First-principles data

Compound, Symmetry, System, Functional, Remark, Result
Ni2Al3, P-3m1, Ru on Ni's site, optB86b-vdW on r2SCAN geometries, not checked against measurements, "defect formation energy of dissolved Ru, chemical potentials fixed by bulk Ru and bulk Ni 0.57 eV"
4H-SiC, "P63mc, No. 186", "Al_Si–Sc_Si, 4H polytype, charge -1, spin 1/2, on the hexagonal site of Si and the quasi-cubic site of Si, about Cs symmetry, nucleus: C with 3 Si at 1.85 Å and 1 Al at 1.95 Å, 3.08 Å from the atom with the most spin, mean of 2 alike", r2SCAN on HSE06 geometries, in a test radical the isotropic part was over 25% off the all-electron value, ¹³C Fermi contact term a 6.12 MHz; b(¹³C) (where A∥ = a + 2b) 3.07 MHz
gaseous SiMe2(NMe2)2, -, name: bis(dimethylamino)dimethylsilane, G0W0@ωB97X-D3(BJ)//ωB97X-D3(BJ), -, "ionisation energy of occupied level 7, counted from the highest, degenerate levels grouped 14.0 eV; ionisation energy of occupied level 8, counted from the highest, degenerate levels grouped 14.5 eV; ionisation energy of occupied level 9, counted from the highest, degenerate levels grouped 15.0 eV; ionisation energy of occupied level 10, counted from the highest, degenerate levels grouped 15.4 eV; ionisation energy of occupied level 11, counted from the highest, degenerate levels grouped 16.0 eV; ionisation energy of occupied level 12, counted from the highest, degenerate levels grouped 16.9 eV"
otherwise H-saturated Ge(001)(2×1), -, "reaction SiH3* + H* → SiH2* + H2(g) (elimination from an adsorbed fragment; the group's H leaves with the other site's H) at neighbouring atoms of two dimers in one row (Ge-SiH3 and Ge-H), slab model with a 2.56 nm² lateral cell", r2SCAN+rVV10, -, zero-point correction to the activation barrier -0.14 eV
HfZrO4, "Pc, No. 7", "Ge_Hf, net magnetization 1 μB (q = -1), 0 μB (q = -2)", r2SCAN meta-GGA, one charge is never the lowest (negative U); such energies were too low in their lab check, vertical photoluminescence energy for electron capture at charge -1 0.42 eV; vertical absorption energy for exciting an electron from the defect at charge -2 to the conduction band 2.72 eV
amorphous In-Ga-Zn oxide (In:Ga:Zn = 2:3:1), -, "O atom (neighbours Ga at 1.83 Å (which has 4 O), Ga at 1.85 Å (4 O), In at 2.19 Å (6 O)), defect-free, quenched sample 1, 1 eV broadening, energy scale calibrated to ZnO's measured peak", r2SCAN with half a core hole, such values missed their lab check; a learned potential made the glass, O K-edge XANES onset energy at σ = 0.25 Mb 532.62 eV; spectral centroid E_c of the oxygen K-edge absorption in the range 528 to 548 eV 539.00 eV; energy position E_max of the only O K-edge XAS maximum 536.1 eV
amorphous indium gallium zinc oxide with an atomic ratio of In:Ga:Zn = 1:1:2, -, "O atom (bonded to 2 In and 1 Ga; 3.70 Å from the defect) at an O vacancy with one H 2.4 Å away (charge -1; as H on metal; the missing O was bonded to 1 In, 1 Ga and 2 Zn; the metals nearest to the vacant site are Zn at 1.5 Å, Zn at 1.6 Å, In at 2.0 Å, Ga at 3.0 Å and Ga at 3.6 Å)", r2SCAN meta-GGA, "such values missed their lab check; a learned potential made the glass; it may ionize in a larger cell; metals trap two of the electrons, and in HSE06 such forms are almost never as stable as charge +1; includes a lasting rearrangement of the glass", ¹⁷O C_Q 5.09 MHz; EFG asymmetry parameter η 0.38
diamond cubic Si, Fd-3m, "Au on Si's site next to interstitial Na, charge -1, spin 1/2, about C1 symmetry, nucleus: Si with 4 Si at 2.35 to 2.36 Å, 5.89 Å from the atom with the most spin", PBEsol on HSE06 geometries, the isotropic part lacks core polarization, ²⁹Si a_iso -17.1 MHz; anisotropic ²⁹Si hyperfine constant b (A∥ = a + 2b) -3.32 MHz
"CH3CCH(ads) → CH2CCH(ads) + H(ads) on C54-TiSi2(131) (Si/Ti termination, a < b < c)", -, -, r2SCAN+rVV10//rev-vdW-DF2, the same calculation in rev-vdW-DF2 missed its lab check, E_a from the adsorbed reactant 0.79 eV; transition-state energy referenced to the vapour-phase reactant -2.19 eV
orthorhombic (Pca2_1) ZrO2(001) ferroelectric capacitor with N-terminated MoN(0001) electrodes at zero bias, -, "single-domain film of 8 cation layers, sharp interfaces, MoN (NiAs structure) strained to the film lattice, P relative to cubic fluorite", LDA on r2SCAN+rVV10 geometries, not checked against measurements; the electrode is strained by up to 7.6%; an electrode reconstructed, out-of-plane electric field in the film (negative when opposite to the polarization) 9.4 MV/cm
β-Si3N4(0001) with respective NH2 and NH surface densities of 6.0 and 6.0 nm⁻², -, "reaction N-SiH2(NHtBu)* + NH2 → N-SiH(NHtBu)* + NH3 (hydrogen abstraction by a radical; following N-H* + SiH2(NHtBu)2 → N-SiH2(NHtBu)* + tBuNH2; the grafted Si is bonded to one NH of the surface), simulation box cross-sectional area: 1.50 nm2", rev-vdW-DF2//r2SCAN+rVV10, not checked against measurements, "E(separated products) − E(separated reactants) -0.94 eV; reaction energy ΔE at the best site sampled, with reactants and products at infinite separation -1.04 eV; ΔE (separated reactants → adsorbed products, before desorption) -1.21 eV; volatile by-product desorption energy 0.27 eV"
cubic Y2O3, -, "Ca_Y–F_O, charge -1, spin 1/2, on the Y site with 6 O at a mean 2.28 Å, about C1 symmetry, nucleus: Y with 5 O at 2.22 to 2.33 Å and 1 F at 2.42 Å, 4.0 Å from the atom with the most spin", PBEsol on HSE06 geometries, "hardly checked against measurements for such a metal; the orbital term is left out, and may be large; the isotropic part lacks core polarization", isotropic HFCC of ⁸⁹Y -34.1 MHz; axial component b of the ⁸⁹Y hyperfine tensor (where A∥ = a + 2b) -3.02 MHz
"GaN(0001)-2×2, N adatom structure, H-covered", -, "reaction NH2(g) + H* → NH3(g) (abstraction by a radical) at a surface N adatom, slab model with a 1.05 nm² lateral cell", HSE06-D3(BJ)//r2SCAN+rVV10, r2SCAN+rVV10 missed its lab check on barriers; the products lie above the transition state; the saddle covers only part of the step; the saddle may be that of another motion; the surface has already gained unpaired spins, "energetic span of the reaction path, desorption included (largest rise from any state to a later one) 1.79 eV"
"hydroxylated monoclinic HfO2(-111), with 2.3 terminal OH and 2.3 bridging OH per nm²", -, "reaction O-Sn(NMe2)3* + H2O → O-Sn(NMe2)2(OH)* + HNMe2 (co-reactant's ligand exchange; following O-H* + Sn(NMe2)4 → O-Sn(NMe2)3* + HNMe2; the grafted Sn is bonded to two O of the surface), 1.31 nm² cell", r2SCAN+rVV10, not checked against measurements, "adsorption energy of the reactant before it reacts (negative values mean binding) -1.37 eV; energy of reaction between isolated reactants and isolated products -0.43 eV; reaction energy ΔE, separated reactants → adsorbed products (before desorption) -0.86 eV; energy of desorption of the gaseous product 0.44 eV"
Ge-doped monoclinic Hf0.75Zr0.25O2 (P21/c) with 3.12% of cation sites substituted, -, "fully relaxed, single Hf23Zr8GeO64 SQS", DFT (PBEsol), -, "⟨ε^S⟩, static relative permittivity 18.9; lowest principal static dielectric constant at constant strain 15.7; ε_2^S (static, ε_1^S ≤ ε_2^S ≤ ε_3^S, principal values) 19.4; highest principal static relative permittivity at constant strain 21.6"
splitting of surface-bound Mo(NH)I3 into surface-bound MoNI3 and one hydrogen adatom on the (001) face of beta-Mo2N terminated by molybdenum and nitrogen, -, -, harmonic transition-state theory on RPBE//rev-vdW-DF2, the program warned about an electronic state; further bonds break past the saddle, "decadic logarithm of the forward rate coefficient in s⁻¹ at 200 °C 3.8; decadic logarithm of the forward rate coefficient in s⁻¹ at 300 °C 5.5; decadic logarithm of the forward rate coefficient in s⁻¹ at 400 °C 6.6; log10 of the reverse rate constant in s⁻¹ at 300 °C, per site at unit coverages 4.9"